DFT results

Ta4N5 (space group I4/m, No. 87), r²SCAN geometry by r2SCAN → Sharvin conductance per unit area through the (001) plane 0.749 ×10¹⁵ S/m², Sharvin conductance per unit area through the (100) plane 0.244 ×10¹⁵ S/m², Sharvin conductance per unit area through the (110) plane 0.254 ×10¹⁵ S/m², Sharvin conductance per unit area through the (101) plane 0.681 ×10¹⁵ S/m², Sharvin conductance per unit area through the (111) plane 0.630 ×10¹⁵ S/m²
B32 LiZn by TASK (remark: not checked against measurements) → Sharvin conductance per unit area through the (001) plane 0.889 ×10¹⁵ S/m², Sharvin conductance per unit area through the (110) plane 0.863 ×10¹⁵ S/m², Sharvin conductance per unit area through the (111) plane 0.890 ×10¹⁵ S/m², ballistic conductance per area, mean over all planes 0.880 ×10¹⁵ S/m²
lutetium tritelluride (space group Cmcm, No. 63), DFT-r2SCAN optimised structure, a0 < c0 < b0 by LAK (remark: without dispersion, so weakly bound layers or chains may lie too far apart) → Sharvin conductance per unit area through the (111) plane 0.409 ×10¹⁵ S/m²
LaPd (space group Cmcm, No. 63), DFT-r2SCAN optimised structure, a0 < c0 < b0 by HSE06 → Sharvin conductance per unit area through the (111) plane 0.629 ×10¹⁵ S/m²
Chevrel-phase TlMo6S8, r²SCAN geometry by PBEsol → Sharvin conductance per unit area through the (0001) plane 0.181 ×10¹⁵ S/m², Sharvin conductance per unit area through the (10-10) plane 0.198 ×10¹⁵ S/m², Sharvin conductance per unit area through the (11-20) plane 0.195 ×10¹⁵ S/m², Sharvin conductance per unit area through the (10-11) plane 0.195 ×10¹⁵ S/m²
Sc5Rh2In4 (space group Pbam, No. 55), after r2SCAN structural relaxation, unit cell with c < a < b by r2SCAN → Sharvin conductance per unit area through the (001) plane 0.413 ×10¹⁵ S/m², Sharvin conductance per unit area through the (100) plane 0.245 ×10¹⁵ S/m², Sharvin conductance per unit area through the (010) plane 0.241 ×10¹⁵ S/m², Sharvin conductance per unit area through the (110) plane 0.246 ×10¹⁵ S/m², Sharvin conductance per unit area through the (101) plane 0.413 ×10¹⁵ S/m², Sharvin conductance per unit area through the (011) plane 0.414 ×10¹⁵ S/m²
LuIr2 (space group Fd-3m), r2SCAN structure by r2SCAN → Sharvin conductance per unit area through the (001) plane 0.354 ×10¹⁵ S/m², Sharvin conductance per unit area through the (110) plane 0.339 ×10¹⁵ S/m², Sharvin conductance per unit area through the (111) plane 0.340 ×10¹⁵ S/m²
Bi2Te3-type indium(III) telluride (space group R-3m, No. 166), r²SCAN geometry by LAK (remark: without dispersion, so weakly bound layers or chains may lie too far apart) → Sharvin conductance per unit area through the (0001) plane 0.133 ×10¹⁵ S/m², Sharvin conductance per unit area through the (10-10) plane 0.0765 ×10¹⁵ S/m², Sharvin conductance per unit area through the (11-20) plane 0.0759 ×10¹⁵ S/m², Sharvin conductance per unit area through the (10-11) plane 0.0779 ×10¹⁵ S/m²
Nb4CoSi (space group P4/mcc, No. 124), r²SCAN geometry by r²SCAN+SOC → Sharvin conductance per unit area through the (001) plane 0.511 ×10¹⁵ S/m², Sharvin conductance per unit area through the (100) plane 0.408 ×10¹⁵ S/m², Sharvin conductance per unit area through the (110) plane 0.413 ×10¹⁵ S/m², Sharvin conductance per unit area through the (101) plane 0.480 ×10¹⁵ S/m², Sharvin conductance per unit area through the (111) plane 0.466 ×10¹⁵ S/m²
Lu2Ni12As7 (space group P-6, No. 174), r²SCAN geometry by LAK → Sharvin conductance per unit area through the (0001) plane 0.414 ×10¹⁵ S/m², Sharvin conductance per unit area through the (10-10) plane 0.175 ×10¹⁵ S/m², Sharvin conductance per unit area through the (11-20) plane 0.177 ×10¹⁵ S/m², Sharvin conductance per unit area through the (10-11) plane 0.387 ×10¹⁵ S/m²
LiBaGe2 (space group Pnma), r2SCAN structure, axes b < a < c by r2SCAN → Sharvin conductance per unit area through the (001) plane 0.0600 ×10¹⁵ S/m², Sharvin conductance per unit area through the (100) plane 0.272 ×10¹⁵ S/m², Sharvin conductance per unit area through the (010) plane 0.231 ×10¹⁵ S/m², Sharvin conductance per unit area through the (110) plane 0.228 ×10¹⁵ S/m², Sharvin conductance per unit area through the (101) plane 0.232 ×10¹⁵ S/m², Sharvin conductance per unit area through the (011) plane 0.216 ×10¹⁵ S/m²
Pd3S (space group Cmcm, No. 63), structure optimized with r2SCAN, axes chosen so that a > c > b by LAK → Sharvin conductance per unit area through the (111) plane 0.238 ×10¹⁵ S/m²
YRuB2 (space group Pnma, No. 62), at the r2SCAN equilibrium geometry, lattice constants ordered b < a < c by r²SCAN+SOC → Sharvin conductance per unit area through the (111) plane 0.317 ×10¹⁵ S/m²
Li2AgSn2 (space group I4_1/amd, No. 141), r²SCAN geometry by r2SCAN → Sharvin conductance per unit area through the (001) plane 0.264 ×10¹⁵ S/m², Sharvin conductance per unit area through the (100) plane 0.371 ×10¹⁵ S/m², Sharvin conductance per unit area through the (110) plane 0.353 ×10¹⁵ S/m², Sharvin conductance per unit area through the (101) plane 0.371 ×10¹⁵ S/m², Sharvin conductance per unit area through the (111) plane 0.352 ×10¹⁵ S/m²
Pd2B (space group Pnnm, No. 58) by TASK (remark: not checked against measurements) → Sharvin conductance per unit area through the (001) plane 0.444 ×10¹⁵ S/m², Sharvin conductance per unit area through the (100) plane 0.597 ×10¹⁵ S/m², Sharvin conductance per unit area through the (010) plane 0.859 ×10¹⁵ S/m², Sharvin conductance per unit area through the (110) plane 0.699 ×10¹⁵ S/m², Sharvin conductance per unit area through the (101) plane 0.531 ×10¹⁵ S/m², Sharvin conductance per unit area through the (011) plane 0.554 ×10¹⁵ S/m²
Au2Ga (space group Cmc2_1, No. 36), DFT-r2SCAN optimised structure, a0 < c0 < b0 by LAK → Sharvin conductance per unit area through the (001) plane 0.283 ×10¹⁵ S/m², Sharvin conductance per unit area through the (100) plane 0.320 ×10¹⁵ S/m², Sharvin conductance per unit area through the (010) plane 0.297 ×10¹⁵ S/m², Sharvin conductance per unit area through the (110) plane 0.318 ×10¹⁵ S/m², Sharvin conductance per unit area through the (101) plane 0.312 ×10¹⁵ S/m², Sharvin conductance per unit area through the (011) plane 0.288 ×10¹⁵ S/m²